## LiPtInPb (space group F-43m)
PET-OMat-S (machine-learned potential) results
compression modulus: 62 GPa

## TiWRuCu (space group P4mm)
PET-OMat-S (machine-learned potential) results
formation energy: -0.08 eV atom⁻¹

## HfSiO4 (space group Cmmm)
B3LYP results
theoretical Eg^dir: 3.963 eV

## Cs2HgS2 (space group Pbam)
PBEsol results
lattice constant a: 7.917 angstrom
b-axis lattice constant: 10.10 angstrom
length of lattice vector c: 4.524 angstrom
mass per unit volume: 4.872 g cm⁻³
⟨dNN⟩: 2.809 angstrom
shortest Cs nearest-neighbour distance: 3.556 angstrom

## La2NBr3 (space group Ibam), 3 GPa
r2SCAN results
lattice constant a: 7.104 angstrom
b-axis lattice constant: 14.02 angstrom
length of lattice vector c: 6.276 angstrom
mass per unit volume: 5.649 g cm⁻³
⟨dNN⟩: 2.704 angstrom
mean distance d_avg of the 2 nearest atoms from the La site: 2.362 angstrom

## α-AgSbS2 (space group C2/c), uniaxial strain ∥ [001]: +1.5%
MACE-MPA-0 (machine-learned potential) results
elastic strain energy: 0.514 meV/atom
σ_uniaxial (tensile > 0): 0.442 GPa

## SrPbCrNbO6 (space group F-43m), ε_biax = -1.5% in the (001) plane
PBE results
cell volume per atom: 12.4 A^3/atom

## Li2PbMgP2O8 (space group P-3)
revPBE+D3(BJ) results
remark: doubtful: it includes the strain energy of another functional's geometry
formation energy: -2.27 eV atom⁻¹

## TaRu3 (space group P63/mmc)
SCAN results
remark: doubtful: it includes the strain energy of another functional's geometry
formation energy: -0.18 eV atom⁻¹

## In2CN (space group R-3m)
LDA results
remark: without LO-TO splitting
highest phonon wavenumber at q = 0 (without LO–TO splitting): 509 cm⁻¹

## Pt3TeSe5 (space group P3m1), ε_biax = +2.4% in the (0001) plane
TPSS results
theoretical band gap: 0.00 eV

## InAlSb2 (space group P-4m2), uniaxial strain ∥ [100]: +0.5%
GW (G₀W₀@LDA) results
theoretical band gap: 0.94 eV